crystal & symmetry & theory & remark & ΔE$_f$ [eV atom⁻¹] \\
\hline
Li2HgGeTe2S2 & C2 & DFT (PBEsol) & - & -0.55 \\
BiInTa$_6$ & Pm$\bar{3}$, #200 & AM05 & doubtful: it includes the strain energy of another functional's geometry & 0.20 \\
Co$_2$IrSi$_4$W$_2$ & P3m1, #156 & r2SCAN meta-GGA & - & -0.20 \\
Al$_2$Mg$_3$Pt$_3$ & Immm, #71 & MS1 & doubtful: it includes the strain energy of another functional's geometry & -0.81 \\